{"formula": "B2 ScIr(110)", "sg": "Pm-3m, No. 221", "xc": "DFT-r2SCAN", "r2SCAN E_ads(H2O, molecular) [eV]": -0.87}
{"formula": "ZrTaN(001)", "sg": "P4/nmm, No. 129", "xc": "DFT-r2SCAN", "r2SCAN E_ads(H2O, molecular) [eV]": -0.69}